Simulation summary

According to DFT (r2SCAN), orthorhombic Mg2 O12 Si5 (I222, no. 23) has a density of 2.38 g/cc, an energy above the convex hull of competing phases of 48 meV/atom and an E_coh of 6.20 eV atom⁻¹.
According to r2SCAN+rVV10, cubic As1 Cs1 K2 (Fm-3m, no. 225) has a density of 3.47 g/cc, an energy above the convex hull of competing phases of -8 meV/atom and an E_coh of 1.90 eV atom⁻¹.
According to r2SCAN+U, CuHg3O4 (P-4) has a density of 10.35 g/cc and an energy above the convex hull of competing phases of 71 meV/atom.
At the DFT (r2SCAN) level, TmTa5B12 (P2/m) shows a density of 11.82 g/cc and a D(EF) of 0.249 per eV per atom.
At the DFT (r2SCAN) level, orthorhombic Ge1 Mo1 Zr1 (Cmce, no. 64) shows a density of 8.12 g/cc, an energy above the convex hull of competing phases of 35 meV/atom, an E_coh of 5.68 eV atom⁻¹ and a D(EF) of 0.57 per eV per atom.
According to DFT (r2SCAN), monoclinic Ca1 Cu1 Ge1 Li1 S4 (Pc, no. 7) has a density of 3.05 g/cc, an energy above the convex hull of competing phases of 48 meV/atom and an E_coh of 4.01 eV atom⁻¹.
According to r2SCAN+rVV10, LaMnTe4 (P4/nmm) has a density of 6.01 g/cc, an energy above the convex hull of competing phases of 11 meV/atom, an E_coh of 3.97 eV atom⁻¹ and a D(EF) of 0.12 per eV per atom.
According to optB86b-vdW, hexagonal Cs1 Mo3 S3 (P63/m, no. 176) has a density of 5.25 g/cc and an energy above the convex hull of competing phases of -56 meV/atom.
At the r2SCAN+rVV10 level, orthorhombic zinc germanium diarsenide (ZnGeAs2) (Pbam, no. 55) shows a density of 5.23 g/cc, an energy above the convex hull of competing phases of 72 meV/atom, an E_coh of 3.11 eV atom⁻¹ and a D(EF) of 0.00 per eV per atom. Experiment gives ZnGeAs2 (chalcopyrite, I-42d) a density of 5.32 g/cm³.
According to DFT (r2SCAN), cubic ordered Nb3Ga0.5Al0.5 (Pm-3, no. 200) has a density of 7.86 g/cc, an energy above the convex hull of competing phases of 37 meV/atom, an E_coh of 5.84 eV atom⁻¹ and a D(EF) of 1.43 per eV per atom.
According to DFT (r2SCAN), monoclinic Hf4 O16 Sn3 Ti1 (P2, no. 3) has a density of 8.02 g/cc, an energy above the convex hull of competing phases of 33 meV/atom and an E_coh of 6.54 eV atom⁻¹.
According to DFT (r2SCAN), tetragonal Nb1 O4 V1 (I41md, no. 109) has a density of 5.22 g/cc, an energy above the convex hull of competing phases of -28 meV/atom and an E_coh of 6.54 eV atom⁻¹.
According to r2SCAN+D4, trigonal N2 Sc2 Zr1 (P-3m1, no. 164) has a density of 4.86 g/cc, an energy above the convex hull of competing phases of 70 meV/atom and a D(EF) of 0.30 per eV per atom.
According to r2SCAN+rVV10, bcc sulfur(VI) fluoride has a density of 2.62 g/cc, an energy above the convex hull of competing phases of 13 meV/atom and an E_coh of 3.10 eV atom⁻¹. Experiment gives SF6 (phase not stated) a density of 2.51 g/cm³ (solid).
According to r2SCAN+rVV10, KNa2As (Fm-3m) has a density of 2.74 g/cc, an energy above the convex hull of competing phases of 9 meV/atom and an E_coh of 2.08 eV atom⁻¹.
At the DFT-PBEsol level, orthorhombic Hf1 Sb1 Ta2 (Cmcm, no. 63) shows a density of 14.07 g/cc, an energy above the convex hull of competing phases of 33 meV/atom and a D(EF) of 0.58 per eV per atom.